First-principles data

gaseous Se(NMe2)2, name: bis(dimethylamido)selenium
functional: ωB97M-V//ωB97X-D3(BJ)
remark: not checked against measurements
vertical ionisation energy (VIE): 8.08 eV
adiabatic ionization energy: 7.26 eV